DFT results

DFT (PBEsol) gives Cu₆SeO₅ (space group Cm, No. 8) an avg. 1NN shell distance (O site) of 2.086 Å.